Calculated properties

| Compound | System | Theory | Remark | Threshold displacement energy (for any lasting damage) [eV] | Threshold displacement energy (for a Frenkel pair, not necessarily of the struck atom) [eV] |
|---|---|---|---|---|---|
| Al2O3 | struck O lattice atom, corundum structure, bonded to 4 Al, 190-atom cell at 0 K, kicked along [0.96 -1 0.04 0.74], 29° from pointing at a bonded neighbour, on a line that passes 0.8 Å from the O atom 2.6 Å ahead | r²SCAN molecular dynamics | this method missed its lab check in oxides | 44.8 | 44.8 |